DFT-HSE06 gives a nearest-neighbor V(N)–V(Si) pair in sinoite (N2OSi2) (spin-1 center in the +1 charge state, symmetry close to C1) a combined contribution of all nitrogen atoms to the net spin magnetisation of 1.78 electrons, a combined contribution of all oxygen atoms to the net spin magnetisation of 0.15 electrons and a combined contribution of all silicon atoms to the net spin magnetisation of 0.06 electrons.
DD-PBE0 on HSE06 geometries predicts that a nearest-neighbor Si(N)–O(i) pair in beta-N4Si3 (defect charge 0, S = 1/2, N position (3 × Si, d_avg = 1.74 Å), ~C1 point symmetry) (remark: this charge is never the stable one) has a combined contribution of all nitrogen atoms to the net spin magnetisation of 0.23 electrons, a combined contribution of all oxygen atoms to the net spin magnetisation of 0.04 electrons and a combined contribution of all silicon atoms to the net spin magnetisation of 0.72 electrons.
DD-PBE0 on HSE06 geometries predicts that the N(O) defect in monoclinic O2Zr (defect charge +2, S = 1/2, O position (3 × Zr, d_avg = 2.09 Å), ~C1 point symmetry) has a combined contribution of all nitrogen atoms to the net spin magnetisation of 0.77 electrons, a combined contribution of all oxygen atoms to the net spin magnetisation of 0.23 electrons and a combined contribution of all zirconium atoms to the net spin magnetisation of 0.01 electrons.
r2SCAN on HSE06 geometries predicts that the N(O) defect in α-quartz O2Si in P3_221 (spin-1/2 center with charge 0 and roughly C1 symmetry) has a combined contribution of all nitrogen atoms to the net spin magnetisation of 0.87 electrons, a combined contribution of all oxygen atoms to the net spin magnetisation of 0.12 electrons and a combined contribution of all silicon atoms to the net spin magnetisation of 0.01 electrons.
DD-PBE0 on HSE06 geometries gives the N(Si) defect in diamond cubic Si in Fd-3m (S = 1/2 center, net charge 0, symmetry ~C3v) a combined contribution of all nitrogen atoms to the net spin magnetisation of 0.07 electrons and a combined contribution of all silicon atoms to the net spin magnetisation of 0.93 electrons.
r2SCAN on HSE06 geometries predicts that N on O's site next to a vacancy of Zn in wurtzite ZnO in P63mc (charge +1, spin 1, about C1 symmetry) has a combined contribution of all nitrogen atoms to the net spin magnetisation of 0.84 electrons, a combined contribution of all oxygen atoms to the net spin magnetisation of 0.97 electrons and a combined contribution of all zinc atoms to the net spin magnetisation of 0.19 electrons.
PBEsol on HSE06 geometries gives the N(O) defect in bixbyite O3Y2 (spin-1 center in the +3 charge state, symmetry close to C1) (remark: this charge is never the stable one) a combined contribution of all nitrogen atoms to the net spin magnetisation of 1.19 electrons, a combined contribution of all oxygen atoms to the net spin magnetisation of 0.73 electrons and a combined contribution of all yttrium atoms to the net spin magnetisation of 0.08 electrons.
DFT-HSE06 gives N on O's site in rutile SnO2 in P42/mnm (charge 0, spin 1/2, about C2v symmetry) a combined contribution of all nitrogen atoms to the net spin magnetisation of 0.94 electrons, a combined contribution of all oxygen atoms to the net spin magnetisation of 0.08 electrons and a combined contribution of all tin atoms to the net spin magnetisation of -0.02 electrons.